Task: estimate the r2SCAN + spin-orbit coupling result for the K-Au-Bi compound K<sub>2</sub>AuBi [Cmcm] (remark: The undoped crystal's own electrons and holes change the coefficient by 10 μV/K or more up to 10¹⁸ per cm³ at 900 K, and the second set's often at heavier doping and lower temperature too. Those values hang on the gap, and on giving electrons and holes the same relaxation time. r2SCAN usually makes a gap too narrow. HSE06 gives these bands a gap of 1.28 eV).
Answer: intrinsic Seebeck coefficient at 600 K with DOS scattering -892 μV K⁻¹ and intrinsic Seebeck coefficient at 900 K with DOS scattering -591 μV K⁻¹

Q: What does HSE06 + spin-orbit coupling give for CuHgInTe3 [Cm]?
A: The intrinsic Seebeck coefficient at 300 K with DOS scattering is -569 μV K⁻¹, the intrinsic Seebeck coefficient at 600 K with DOS scattering is -275 μV K⁻¹ and the intrinsic Seebeck coefficient at 900 K with DOS scattering is -182 μV K⁻¹.

Task: estimate the r2SCAN + spin-orbit coupling result for the barium lanthanum indium sulfide BaLa<sub>2</sub>In<sub>2</sub>S<sub>7</sub> [Pbam].
Answer: intrinsic Seebeck coefficient at 900 K with DOS scattering -965 μV K⁻¹

Task: estimate the r2SCAN + spin-orbit coupling result for the strontium zinc antimonide SrZn<sub>2</sub>Sb<sub>2</sub> [P-3m1] (remark: The undoped crystal's own electrons and holes change the coefficient by 10 μV/K or more up to 10²⁰ per cm³ at 300 K, up to 10²⁰ at 600 K and up to 10²⁰ at 900 K, and the second set's often at heavier doping and lower temperature too. Those values, of which some even have their sign reversed, hang on the overlap, and on giving electrons and holes the same relaxation time. r2SCAN can close a real gap. HSE06 gives these bands a gap of 0.13 eV).
Answer: intrinsic Seebeck coefficient at 300 K with DOS scattering -66 μV K⁻¹, intrinsic Seebeck coefficient at 600 K with DOS scattering -84 μV K⁻¹ and intrinsic Seebeck coefficient at 900 K with DOS scattering -76 μV K⁻¹